{"formula": "Si2N2O", "sg": "Cmc21", "case": "vacancy of Si, charge -4", "xc": "r²SCAN", "average Bader charge of 2 Si atoms 2.7 Å from the defect center [e]": 3.11, "q_Bader(N) for one atom 3.1 Å from the defect center [e]": -2.23, "q_Bader(Si) for one atom 3.3 Å from the defect center [e]": 3.12, "q_Bader(N) for one atom 3.4 Å from the defect center [e]": -2.21, "q_Bader(Si) for one atom 3.4 Å from the defect center [e]": 3.11, "q_Bader(Si) for one atom 3.8 Å from the defect center [e]": 3.11}
{"formula": "amorphous SiO2 with 4.1 OH per nm²", "case": "reaction O-H* + Si(OH)(OtBu)3 → O-Si(OH)(OtBu)2* + tBuOH (Si(OH)(OtBu)3 = tris(tert-butoxy)(hydroxy)silane), 1.45 nm² cell, gas at 10 Pa", "xc": "transition-state theory on r2SCAN+rVV10", "remark": "this method missed its lab check on sticking probabilities; one patch of a glass that a learned potential made; the slab has a lower form; with estimated vibrations", "log10 A (s⁻¹), reaction from the adsorbed state, 250 °C": 11.3, "log10[k(250 °C)/s⁻¹] for the adsorbed precursor state reacting": -1.7}
{"formula": "AlH(acac)* on Ni(111)", "case": "acac: acetylacetonate", "xc": "rev-vdW-DF2", "d_min(Al–Ni), adsorbate Al to surface Ni [Å]": 2.32, "d_min(H–Ni), adsorbate H to surface Ni [Å]": 1.56, "maximum C-C bond length within the adsorbate [Å]": 1.49, "r(Al–O) within the adsorbate [Å]": 1.82, "r(C–O) within the adsorbate [Å]": 1.30, "r(Al–H) within the adsorbate [Å]": 1.85}
{"formula": "bare Ru(0001)", "case": "reaction AlMe2(OiPr) → AlMe(OiPr)* + Me* (AlMe2(OiPr) = isopropoxodimethylaluminium) at a full inhibitor layer of (dimethylamino)trimethylsilane (bound by SiMe3(NMe2) → SiC5H14N* + ½ H2; 1.9 per nm²), less one molecule per cell,, 1.57 nm² cell", "xc": "optB88-vdW//r2SCAN+rVV10", "remark": "not checked against measurements; an unconfirmed saddle", "apparent activation energy relative to the separated reactants [eV]": -2.21}
{"formula": "single Co adatom on Mo(110) covered by one pseudomorphic Ta layer", "xc": "transition-state theory on RPBE with r2SCAN+rVV10's prefactor", "remark": "not checked against measurements; functionals disagree on its spin; the added element's arrangement is assumed", "single-path hopping rate in the most favorable direction at 25 °C [s⁻¹]": 5500, "single-path hopping rate in the most favorable direction at 100 °C [s⁻¹]": 290000, "single-path hopping rate in the most favorable direction at 250 °C [s⁻¹]": 2.7e+07, "single-path hopping rate in the most favorable direction at 400 °C [s⁻¹]": 3.4e+08}
{"formula": "aqueous-phase reaction between H3PO4 and Si(OH)2(OSiH3)2 giving Si(OH)(OSiH3)2(OP(O)(OH)2) and H2O", "case": "undissociated molecules at 1 mol/L in pure water, no explicit solvent", "xc": "LC-ωPBE-D3(BJ)/SMD//B3LYP-D4", "remark": "checked against only a few measurements", "free energy of reaction ΔG_r (T = 25 °C) [kJ/mol]": -0.8}
{"formula": "tetragonal perovskite barium metatitanate", "case": "interstitial chlorine (Cl_{i}), with the pure elements as reservoirs", "xc": "r2SCAN with HSE06 band edges", "remark": "the perfect host is probably unstable at 0 K; a lower state may be missing; the guest may have taken a host atom's site; not checked against measurements", "energy of defect formation with the Fermi level at the gap centre [eV]": 3.61, "thermodynamically stable charge state at E_F = E_VBM + E_g/2 [e]": 1}
{"formula": "the gas-phase dissociative electron attachment e⁻ + SiF2(NH3) → SiF(NH3)⁻ (as loosely held pieces) + F", "xc": "ωB97M-V//ωB97X-D3(BJ)", "remark": "not checked against measurements", "reaction threshold energy from thermochemistry at 0 K [eV]": 6.32}